Computed values

According to r²SCAN+D4, a (0001)-oriented surface of SbSI (antimony sulphoiodide) in P-3m1 has a surface energy of 0.11 J/m^2.
According to DFT (r2SCAN), Ca3N4 in C2/m has a mean atomic volume of 15.3 A^3/atom.
According to DFT (r2SCAN), a neutral missing oxygen atom in Ag8Ru8O27 in P1 has a vacancy-induced change in total magnetic moment of -0.24 μB.
At the a learned potential (on structures that it relaxed and DFT didn't) level, La3Bi5O12 in I-43m (ion: O, by: vacancy, directions: 3) shows a ML-potential V_O diffusion barrier E_mig for transport in all three directions of 1.30 eV.
According to r²SCAN+rVV10, W7Se22 in P1 has a mass density of 6.96 g/cm3, a signed distance to the hull of all other phases (positive above) of 33 meV per atom and a cohesive energy of the solid of 4.49 eV per atom.
According to DFT (r2SCAN), interstitial He in CaTaN2 in P63/mmc has a He binding energy (one added atom) of -2.59 eV, a volume occupied by a single inserted He atom of 4.5 Å3 and a difference in total cell magnetic moment (with minus without one interstitial He atom) of 0.03 μB.
According to DFT (r2SCAN), a (01-15)-oriented surface of SrTa2O6 (strontium metatantalate) in R32 has a VBM depth below vacuum of 7.00 eV.
According to r²SCAN+U, TiSnO4 in Pmma has an E_f of -2.57 eV per atom.
At the r²SCANh level, Zn8Ta7O24(NSO3) in P1 shows a net spin moment of 0.00 μ_B/atom.
At the DFT (r2SCAN) level, CsY18Au38 in Fmm2 shows an E_f of -0.86 eV per atom.
At the r²SCAN+rVV10 level, Na2Sc3Te4 in P-3m1 shows an energy per unit area required to peel a layer from the bulk of 38.3 meV Å⁻² and an exfoliation energy without dispersion correction of 32.2 meV Å⁻².
According to DFT (r2SCAN), Rb3PbLa4Ta5O21 in P21/m has a net spin moment of 0.00 μ_B/atom.
According to DFT (r2SCAN), AgBi2O6 in C2/m has an E_f of -0.61 eV per atom.
At the r²SCAN+rVV10 level, a CsNb3O6(0001) slab in R-3 shows a VBM depth below vacuum of 2.08 eV.
At the DFT (r2SCAN) level, the (131) surface of Ca2UN3 in C2/m shows a non-dissociative NH3 adsorption energy with the r2SCAN functional of -0.60 eV.
According to derived from HSE06, and from the study of self-trapping (r²SCAN, with the carrier's self-interaction removed), with any spin-orbit correction, Zn4GaAl5S12 in P1 has a calculated E_g (incl. any SOC shift) − STH level depth of 1.74 eV.